Computed values

At the HSE06 hybrid DFT level, the point defect $\mathrm{Cl_{Se}}$ (next to 2 Ga and 2 In) in rhombohedral Ga$_{3}$In$_{3}$Se$_{8}$ (R$\bar{3}$m) (1 in every 16 substituted) (remark: doubtful: the cells may differ in a second way, such as a distortion that only some of them made, so their differences needn't come from the stated change) shows a density of states within about 0.4 eV of the Fermi level of 0.141 states/eV per atom.
According to DFT-LDA, the (110) surface of monoclinic In$_{3}$Cu (P2$_{1}$/m) (3.5 Å slab) has a work function of 4.22 eV.
At the BLYP+U level, orthorhombic ZnAgCuBr$_{4}$ (P222) shows a volume of 31.8 Å³/atom.
According to GGA-PBEsol, monoclinic SnGe$_{4}$ (C2/m) (remark: doubtful) has a density of states within about 0.4 eV of the Fermi level of 0.160 states/eV per atom.